Calculated properties

[RPBE] GeSi₆ in Cm, carbon-for-germanium substitution (site 2 of 2), substitution level 1/6 (remark: doubtful: it includes the strain energy of another functional's geometry): substitution energy = 1.09 eV
[GGA-PBEsol] B2 RuAl in Pm-3m, In substituting for Al, 1 in 16: substitution energy = 1.89 eV
[r2SCAN+rVV10] HfPtSe₄ in P3̄m1, lanthanum-for-platinum substitution, substitution level 1/4 (remark: doubtful: it includes the strain energy of another functional's geometry): substitution energy = -2.20 eV
[SevenNet-l3i5 (machine-learned potential)] WMoSSe₃ in P3m1, nitrogen-for-sulfur substitution, substitution level 1/4 (remark: doubtful: it includes the strain energy of another functional's geometry): substitution energy = 2.46 eV
[PBE+D3(BJ)] sulphur in P3₂21, substitutional antimony, substitution level 1/27 (remark: doubtful: it includes the strain energy of another functional's geometry): substitution energy = 0.74 eV
[MACE-MPA-0 (machine-learned potential)] LaRu₂Al₂B in P4/mmm, cobalt-for-ruthenium substitution, substitution level 1/8: substitution energy = 0.55 eV
[SCAN] Y2CH2 in P-3m1, Si substituting for C, 1 in 6 (remark: doubtful: it includes the strain energy of another functional's geometry): substitution energy = 1.05 eV
[PBE+D3] pyrargyrite Ag3SbS3 in R3c, Si substituting for Sb, 1 in 4 (remark: doubtful: it includes the strain energy of another functional's geometry): substitution energy = 0.28 eV
[r²SCAN] Hf5NbC6 in P-3m1, Sn substituting for Nb, 1 in 4: substitution energy = 5.49 eV
[DFT-LDA] Mg₂BeZn₂S₅ in R3m, chlorine-for-sulfur substitution (next to 1 Be and 3 Zn), substitution level 1/20 (remark: doubtful: it includes the strain energy of another functional's geometry): substitution energy = 2.05 eV
[GGA-PBEsol] LiAc4HgGe2 in R-3m, Zn substituting for Hg, 1 in 4: substitution energy = 0.48 eV
[GGA-PBEsol] Al4PAs3 in R3m, Ge substituting for P, 1 in 4: substitution energy = 2.14 eV
[PET-OMAD-S (machine-learned potential)] Rh3Pb2S2 in R-3m, P substituting for S, 1 in 8: substitution energy = 0.46 eV
[GGA-PBE] NaV₂O₄ in P2/m, lithium-for-sodium substitution, substitution level 1/4: substitution energy = -0.51 eV
[GGA-PBEsol] Ag₃Al₄ in I4/mmm, gold-for-silver substitution (next to 12 Ag), substitution level 1/15: substitution energy = -0.16 eV
[PET-OMAD-S (machine-learned potential)] In4GaAs5 in Cm, Sn substituting for In (site 4 of 4), 1 in 12: substitution energy = 0.36 eV